[ωB97M-V/SMD//B3LYP-D4] Ge-Si bond breaking by OH⁻(aq) in SiGe modeled as a GeH2(SiH3)-SiH3 cluster, 1 M etchant, +3 explicit H2O, direct reaction, no adduct formed (remark: this method missed its lab check; the change with temperature is unreliable; ωB97M-V's barriers for Ge and SiGe are far above those from measured etch rates): effective activation Gibbs energy at 80 °C (maximum rise above the lowest preceding minimum, reactants included) = 130.6 kJ/mol, decadic logarithm of the Eyring–Polanyi rate per bond in s⁻¹ at 80 °C with etchant at 1 mol dm⁻³ = -6.4
[rev-vdW-DF2] conversion of adsorbed CH2C(O)CHC(CH)O and adsorbed oxygen into adsorbed CH2C(O)CHC(C)O and adsorbed OH on Ru(10-11): d_TS(C-H), breaking bond = 1.40 Å, H-O separation at the saddle point for the nascent bond = 1.20 Å, imaginary frequency of the transition state (magnitude, rigid slab) = 1353 cm^-1, total net Bader charge of the adsorbed species in the TS geometry = -2.00 e, ZPVE correction to the forward barrier height = -0.12 eV
[harmonic transition-state theory on r2SCAN+rVV10//rev-vdW-DF2] MoOF4* dissociation to MoF4* + O* on O/Mo(110) with an initial coverage of 8.0 O atoms/nm², slab area 1.12 × 10⁻¹⁴ cm² per cell (remark: the same calculation in rev-vdW-DF2 missed its lab check on clean surfaces' barriers; the layer rearranges into a higher form than its reference, and a lower one may exist): base-10 logarithm of the forward reaction rate constant in s⁻¹ at 200 °C = 12.3, base-10 logarithm of the forward reaction rate constant in s⁻¹ at 300 °C = 12.3, base-10 logarithm of the forward reaction rate constant in s⁻¹ at 400 °C = 12.4, log10 of the reverse reaction rate per site in s⁻¹ at unit coverages and 300 °C = 5.8, log10 of the reactive sticking probability at 300 °C, assuming no blocking by the layer = 0.0
[LAK ΔSCF on r2SCAN geometries] low-density a-InGaZnO4 (ρ = 5.24 g/cm³), Ga atom (with a share of the trapped electrons; neighbours O at 1.89, 1.97 and 2.03 Å; nearest metal Zn at 2.46 Å; 2.71 Å from the defect) at interstitial H (charge -1; as a hydroxyl; nearest metals In at 2.6 Å, In at 2.6 Å, Ga at 2.7 Å, Ga at 2.8 Å and In at 2.8 Å) (remark: not checked against measurements; a learned potential made the glass; metals trap two of the electrons, and in HSE06 such forms are almost never as stable as charge +1; without the cell's charged background, about 0.2 eV higher per unit of positive charge): ΔE_B(Ga 2p) with respect to the pristine-film Ga average = -0.37 eV
[r2SCAN+rVV10//rev-vdW-DF2] CH3C-covered Co(0001), slab area 0.85 × 10⁻¹⁴ cm² per cell (remark: not checked against measurements; a forced packing, past saturation; its magnetic state may differ from rev-vdW-DF2's): average formation energy per adsorbate at a coverage of 11.8 nm⁻², relative to gas-phase CH4 and H2 = 2.51 eV, average formation energy per adsorbate at a coverage of 12.9 nm⁻², relative to gas-phase CH4 and H2 = 3.05 eV
[r2SCAN+rVV10] polar o-phase (Pca21) Hf0.5Zr0.5O2 (001) film with 3 layers of metal ions and vacuum on both sides, polar axis c, Hf and Zr in alternate planes, 1×2 cell, with 1 × (O²⁻ added on the positive face and O²⁻ taken off on the negative face) per 53 Å² cell, faces named by its polarization as cut (remark: not checked against measurements; the film left that phase as it relaxed, and what it became depends on the search): excess normal force per unit width per face along the 5.04 Å cell edge (positive in tension) = 0.10 N/m, excess stress per surface transverse to the 5.04 Å cell edge (positive values tensile) = 2.25 N/m, excess shear stress per face along the 5.04 Å cell edge (absolute value) = 2.14 N/m
[HSE06 ΔSCF on r2SCAN+rVV10 geometries] bare GaAs(110), surface Ga atom (bonded to 3 As, and to O of the adsorbate; 0.5 Å below the adsorbate-free surface's top heavy atom; one of 2 alike) beside intact adsorbed MoO2Cl2, coverage 0.74 per nm² (remark: its lab check passed, but had no case like this): E_B(Ga 2p3/2) − E_B(substrate Ga 2p3/2) = 0.12 eV
[rev-vdW-DF2] the reaction Si3H8* → SiH3SiH2* + SiH3* on Ni/Si-terminated NiSi(111): length of the breaking Si-Si bond at the TS = 2.61 Å, imaginary frequency of the transition state (magnitude, rigid slab) = 129 cm^-1, total net Bader charge of the adsorbed species in the TS geometry = -0.12 e, ZPVE correction to the forward barrier height = -0.07 eV
[DFT-r2SCAN] monoclinic hafnium oxide, N_i-N_i associate, defect charge -2, O site with CN = 3, host d(O–Hf) = 2.04–2.14 Å: partial charge q from Bader analysis of one O atom 3.4 Å away from the defect center, the higher in signed value of 2 types there = -1.26 e, O Bader charge (one atom, 3.7 Å from the defect center) = -1.28 e, O Bader charge (one atom, 4.1 Å from the defect center) = -1.36 e, O Bader charge (one atom, 5.0 Å from the defect center) = -1.30 e
[B2GP-PLYP-D3(BJ)//ωB97X-D3(BJ)] gaseous Rh(CNMe), name: (methyl isocyanide)rhodium (remark: not checked against measurements): vertical IP = 6.74 eV, adiabatic IP = 6.68 eV, VEA = 0.43 eV, AEA = 1.18 eV
[transition-state theory with Eckart tunneling on ωB97M-V//ωB97X-D3(BJ)] the gas-phase protolysis WCl5 + CH3CH(CH3)OH → W(CH3CH(CH3)O)Cl4 + HCl (remark: this method missed its lab check on rates; overstated, as the saddle lies below the reactants; strong spin-orbit coupling is left out): log10 k at 100 °C (high-pressure limit, k in cm³ molecule⁻¹ s⁻¹) = -12.7, log10 k at 200 °C (high-pressure limit, k in cm³ molecule⁻¹ s⁻¹) = -13.2, log10 k at 300 °C (high-pressure limit, k in cm³ molecule⁻¹ s⁻¹) = -13.5, log10 k at 400 °C (high-pressure limit, k in cm³ molecule⁻¹ s⁻¹) = -13.7
[TASK] two-Si-backed N dangling-bond trap near the Si3N4-on-Si(001) interface, at a depth of 3.4 Å in amorphous Si3N4 from interface 1 (remark: one site in one model; one charge is only metastable; the glass itself may hold the carrier; the same calculation in HSE06 missed its lab check): ε(0/-1) − E_VBM, Si = -0.66 eV
[r2SCAN+rVV10] monolayer WS2, etch step ClF3(g) → ClF2 (near the surface, with no covalent bond to it) + F (on 1 S), where the ClF2 is held as an anion (ClF3 breaking its Cl-F bond), simulation box with 1.39 nm² in-plane area (remark: its k-points omit Γ, so the gap may be too wide): energy of the highest occupied state of the initial slab, referenced to vacuum = -6.01 eV, lowest unoccupied level of the slab relative to the vacuum level before reaction = -3.90 eV
[r2SCAN-D4/SMD//B3LYP-D4] the aqueous cleavage of the Si-N bond of Si(OH)3-NHSiH3 (a cluster model of silicon nitride) by F⁻ with NH4⁺, 3 further explicit waters, etchant at 1 mol/L, its parts already together, associative path (remark: this method missed its lab check; ωB97M-V's Si-N barriers are far below those from measured etch rates): effective activation Gibbs energy at 25 °C (maximum rise above the lowest preceding minimum, reactants included) = 34.6 kJ/mol, log10 of the pseudo-first-order Eyring rate constant per bond in s⁻¹ at 25 °C and 1 mol/L preassociated etchant = 6.7
[ωB97M-V//ωB97X-D3(BJ)] gaseous CoBr(CO)3⁻, anion of: bromotricarbonylcobalt: spin multiplicity of the ground state = 2
[B2GP-PLYP-D3(BJ)//ωB97X-D3(BJ)] dissociative electron attachment to gas-phase WHCl4 yielding H⁻ and WCl4 (remark: not checked against measurements): 0 K thermochemical limit for the reaction = 1.37 eV
[harmonic transition-state theory on r2SCAN+rVV10//rev-vdW-DF2] H abstraction from adsorbed cyclopentadiene by the W(110) surface to form Cp(ads) and H(ads) (remark: the same calculation in rev-vdW-DF2 missed its lab check on barriers): base-10 logarithm of the forward reaction rate constant in s⁻¹ at 200 °C = 11.5, base-10 logarithm of the forward reaction rate constant in s⁻¹ at 300 °C = 11.8, base-10 logarithm of the forward reaction rate constant in s⁻¹ at 400 °C = 12.0, log10 of the reverse reaction rate per site in s⁻¹ at unit coverages and 300 °C = 4.0, log10 of the reactive sticking coefficient at 300 °C = 0.0
[r2SCAN + one-dimensional multiphonon theory with HSE06 coupling] bixbyite indium oxide, S_O, total magnetic moment 1 μB for q = +1 and 0 μB for q = 0 (remark: one charge is never the lowest (negative U); other routes probably dominate; such values missed their lab check badly, and real capture can be far faster): electron capture cross section by direct multiphonon emission at 300 K for the defect in charge state +1 = 5.7e-15 cm²
[DFT-HSE06] beta-silicon nitride, V_N, at the N site with 3 Si neighbors (average distance 1.74 Å), spin moment 1 μB in the 0 charge state and 0 μB in the -1 charge state, with the 0 charge state in a metastable structure (remark: such energies were too low in their lab check): vertical photoluminescence energy for electron capture at charge 0 = 1.79 eV, optical ionization energy (vertical) for electron detrapping from charge -1 = 3.79 eV, vertical PL energy, valence band hole captured by the defect at q = -1 = 1.98 eV, vertical absorption energy for exciting a valence band electron to the defect at charge 0 = 3.98 eV
[rev-vdW-DF2] (hexafluoroacetylacetonato)(vinyltrimethylsilane)copper adsorbed on bare Cu(111), molecularly adsorbed at 0.67 per nm² (remark: the same calculation in r2SCAN+rVV10 missed its lab check; partly dissociated, with a bond stretched by over 18%): adsorption energy (negative if bound) = -1.20 eV
[ωB97M-V/SMD//B3LYP-D4] the aqueous cleavage of the Si-H bond of Si(SiH3)(PH2)(OH)-H (a cluster model of silicon with phosphorus) by water, 3 further explicit waters, in pure water, associative path (remark: this method missed its lab check; the change with temperature is unreliable): effective activation Gibbs energy at 80 °C (maximum rise above the lowest preceding minimum, reactants included) = 110.9 kJ/mol, log10 of the pseudo-first-order Eyring rate constant per bond in s⁻¹ at 80 °C in pure water = -3.5, effective activation Gibbs energy at 160 °C (maximum rise above the lowest preceding minimum, reactants included) = 124.5 kJ/mol, log10 of the pseudo-first-order Eyring rate constant per bond in s⁻¹ at 160 °C in pure water = -2.1
[DFT (LDA)] La,Gd-codoped m-ZrO2 (P21/c), 3.12% La and 3.12% Gd per cation site, compensating V_O on 1.56% of O sites, fully relaxed, single Zr30LaGdO63 SQS (remark: not checked against measurements): short lattice constant of the pseudocubic cell = 5.107 Å, intermediate pseudo-cubic cell parameter = 5.207 Å, pseudocubic long-axis length = 5.256 Å
[DFT-r2SCAN] amorphous In-Ga-Zn oxide (In:Ga:Zn = 2:1:1), O atom (bonded to 2 In and 1 Ga at 1.86 to 2.18 Å), defect-free, quenched sample 6 (remark: such values missed their lab check; a learned potential made the glass): C_Q (e²qQ/h) of ¹⁷O = 4.95 MHz, quadrupolar asymmetry parameter η_Q = 0.81
[PBE0-D3(BJ)//ωB97X-D3(BJ)] formation of the GeI⁺/Br⁻ ion pair in electron collisions with free GeBrI molecules (remark: not checked against measurements): 0 K thermochemical limit for the reaction = 7.38 eV